DFT results

Mg$_2$Sc$_3$Ni$_2$, film with its surfaces parallel to the (110) planes, film thickness ~11 Å, plane indexed on the ordered lattice, In replacing the outermost Mg atoms by GGA-PBEsol => magnetization M 0.02 Bohr magnetons per atom
Hf$_2$NiCu$_3$Al$_2$ (11-20) in P3m1, t$_{film}$ = 8.3 Å by MACE-MPA-0 (machine-learned potential) => surface energy 1.69 J/m²
MgMoN$_2$ in P6$_3$/mmc, vanadium-on-Mg substitution, on 1 of 8 sublattice sites by HISS => calculated widest DOS gap near the Fermi level E$_F$ 1.285 eV, calculated highest occupied to lowest unoccupied eigenvalue gap 1.285 eV, total magnetization of the cell 3 μB, largest single-site spin moment (m$_{max}$) 2.348 μB
Mg$_4$ZnSTe$_2$Se$_2$ in P1 by DFT-LDA => calculated bandgap 2.09 eV
Ta$_3$Ti$_2$VC$_6$ in P-1, Hf-on-Ta substitution (site 2 of 2), on 1 of 6 sublattice sites by r²SCAN => substitutional energy -0.47 eV
monoclinic NaLiZnSe2 in C2/m, monoclinic by r²SCAN+D3(BJ)-ATM => calculated bandgap 2.42 eV
Au$_2$CuSn$_4$ in C2/m, neutral Cu-on-Sn antisite (5-fold site), supercell of 28 atoms by r²SCAN => density of electronic states g(E) within roughly 0.4 eV on either side of the Fermi level 0.374 states/eV per atom
Ga$_5$AlP$_5$Sb in Pmm2 by PET-OMat-S+D3(BJ) (machine-learned potential) => formation enthalpy -0.33 eV atom⁻¹
LaNi$_9$In$_2$ (100) in P4/mbm, t$_{film}$ = 12.3 Å by r²SCAN => density of electronic states g(E) within roughly 0.2 eV on either side of the Fermi level 0.919 states/eV per atom, spin polarization around the Fermi energy -50.21 %, largest single-site spin moment (m$_{max}$) 0.657 μB
Zr$_2$VS$_4$Te$_2$, Cl-on-Te substitution (next to 2 V and 1 Zr) in a sheet, on 1 of 6 sublattice sites by HSE => density of electronic states g(E) within roughly 0.4 eV on either side of the Fermi level 0.119 states/eV per atom, spin polarization around the Fermi energy 49.42 %, total magnetization of the cell 4.847 μB, largest single-site spin moment (m$_{max}$) 1.826 μB
MnAsSe4, Ti substituting for Mn in a sheet, 25% Ti by GAM => electron work function 5.14 eV
Fe4CoAl2 in R-3m, (0001) surface, 17.3 Å film by GGA-PBEsol => density of electronic states g(E) within roughly 0.2 eV on either side of the Fermi level 0.792 states/eV per atom, spin polarization around the Fermi energy 10.39 %, largest single-site spin moment (m$_{max}$) 2.588 μB
A15 Mo3Si in Pm-3n, In substituting for Si, 12.5% In by r²SCAN => density of electronic states g(E) within roughly 0.4 eV on either side of the Fermi level 0.470 states/eV per atom
Sc$_8$GeAs$_5$ in I-4, P-on-As substitution (site 1 of 2), on 1 of 10 sublattice sites by HSE => substitutional energy -0.19 eV
YZnAsO in R-3m by GGA-PBEsol (remark: without LO-TO splitting) => highest-frequency Γ mode without LO–TO splitting 454 1/cm
RbSnCl$_2$I in P-1, neutral Rb interstitial, supercell of 30 atoms by HSE => max. displacement of host atoms 0.885 Å
FeAlO4 in I41md, neutral O vacancy (next to 2 Al and 1 Fe), 36-atom cell, from the pure elements by r²SCAN+rVV10 (remark: not the ground state) => ΔE$_f$ 1.62 eV
InGa$_3$S$_6$ in P1 by PET-OMat-S+D3(BJ) (machine-learned potential) (remark: doubtful: the cell and its end members may not have kept one structure) => excess enthalpy over a mechanical mixture of Cc Ga$_2$S$_3$ and Cc In$_2$S$_3$ 4.463 meV atom⁻¹
Y7Pt2Se2 in Imm2 by r²SCAN+SOC => density of electronic states g(E) within roughly 0.4 eV on either side of the Fermi level 0.734 states/eV per atom
HfZr$_2$CoNi$_2$Al$_3$ in Amm2 by r²SCAN => theoretical density 7.296 g/cc, average nearest-neighbor distance ⟨d$_{NN}$⟩ 2.558 Å, unit-cell parameter a 3.512 Å, lattice constant b 11.76 Å, c-axis lattice parameter 6.817 Å, mean nearest-neighbour (NN) distance of zirconium for a coordination number of 11 2.862 Å
AgCuAl3 in I4mm by HSE (remark: doubtful: it includes the strain energy of another functional's geometry) => formation enthalpy -0.04 eV atom⁻¹
BiSb in R3m by GGA-PBEsol => cell volume per atom 32.4 Å³ per atom
RbCaSb (100) in P4/nmm, t$_{film}$ = 10.7 Å by DFT-LDA => VBM depth below vacuum 2.94 eV
Ti$_3$Se (100) in I-4, t$_{film}$ = 10.1 Å by r²SCAN+SOC => electron work function 3.26 eV
MnAu$_5$Cu$_6$ (001) in Immm, t$_{film}$ = 11.8 Å by GGA-PBEsol => density of electronic states g(E) within roughly 0.2 eV on either side of the Fermi level 0.419 states/eV per atom, spin polarization around the Fermi energy -6.37 %, largest single-site spin moment (m$_{max}$) 3.788 μB
ScAgSn (10-10) in P6$_3$mc, t$_{film}$ = 3.9 Å by DFT-LDA => electron work function 4.42 eV
HfSe in I4$_1$md, I-on-Se substitution, on 1 of 18 sublattice sites by r²SCAN+SOC (remark: doubtful: it includes the strain energy of another functional's geometry) => substitutional energy 3.38 eV
Al$_5$P$_2$Sb$_3$ in Imm2, neutral Sb-on-Al antisite (next to 1 P and 3 Sb), supercell of 30 atoms by HISS+SOC => calculated widest DOS gap near the Fermi level E$_F$ 0.430 eV, calculated highest occupied to lowest unoccupied eigenvalue gap 0.430 eV
Hf$_3$ZrFe$_4$ (110) in P4/mmm, t$_{film}$ = 11.0 Å by GGA-PBEsol => electron work function 4.33 eV
Sc$_4$Zn$_3$Si (10-10) in R-3m, t$_{film}$ = 5.4 Å by PET-OMat-S (machine-learned potential) => surface energy 1.27 J/m²
Ba$_4$Mg$_2$AsO$_5$ in P1, intermediate defect pair by HISS => calculated widest DOS gap near the Fermi level E$_F$ 2.257 eV, calculated highest occupied to lowest unoccupied eigenvalue gap 2.257 eV
Zr$_4$GaSnC$_2$ in P-6m2 by PET-OMAD-S (machine-learned potential) => frequency of the lowest Γ-point optical mode (negative values denote imaginary frequencies) 65.46 1/cm